Simulation summary

PBE0@PBE gives a sheet of AlPN2 (C2/m) (2 layers) a theoretical min. direct gap of 3.682 eV.

DFT-PBEsol predicts that a (0001)-oriented Al1 Co1 O3 surface (R-3) (8.6 Å film) has a theoretical min. direct gap of 1.199 eV.